First-principles data

formula, case, method, remark, result
subsurface interstitial Cl under the Ir(111) surface, "1.7 Cl atoms/nm², most stable site 2.15 to 4.3 Å deep", rev-vdW-DF2, "a whole plane shifted sideways, so it may depend on the slab's size; metastable, as a structure with a displaced host atom lies over 1 eV lower", "ν_min(Cl) (lowest of 3 modes, fixed host) 270 cm⁻¹; Cl vib. freq. (fixed host, 2nd highest of 3 modes) 297 cm⁻¹; vibrational wavenumber of Cl in the frozen host (highest of its three modes) 361 cm⁻¹"
one additional Cl atom incorporated in an amorphous Ru50Ta50 matrix, "in one cell, at the most stable site, with nearby atoms Ru 2.37, Ru 2.48, Ta 2.48, Ru 2.51, Ta 2.62, Ta 2.70 Å away", r2SCAN, a learned potential made the glass, "chlorine vibrational wavenumber in the fixed host (lowest of three modes) 195 cm⁻¹; intermediate of the three vibrational eigenfrequencies of the Cl atom in a static host 227 cm⁻¹; vibrational frequency ν_max of Cl (highest of 3 modes, fixed host) 269 cm⁻¹"
atomic Cl on the Cu(111) surface, "2.0 Cl atoms/nm², most stable site", rev-vdW-DF2, -, "ν_min(Cl) (lowest of 3 modes, fixed host) 75 cm⁻¹; Cl vib. freq. (fixed host, 2nd highest of 3 modes) 93 cm⁻¹; vibrational wavenumber of Cl in the frozen host (highest of its three modes) 210 cm⁻¹"
subsurface interstitial Cl under the Si-terminated CoSi2(111) surface, "2.0 Cl atoms/nm², most stable site up to 2.58 Å deep", rev-vdW-DF2, "metastable, as a structure with a displaced host atom lies over 1 eV lower", "ν_min(Cl) (lowest of 3 modes, fixed host) 204 cm⁻¹; Cl vib. freq. (fixed host, 2nd highest of 3 modes) 321 cm⁻¹; vibrational wavenumber of Cl in the frozen host (highest of its three modes) 375 cm⁻¹"